DFT results

Formula & Symmetry & Functional & Formation energy per atom [eV per atom] \\
\hline
ZrSc$_2$Fe$_3$Pt$_6$ & C2/m, No. 12 & HSE06 & -1.00 \\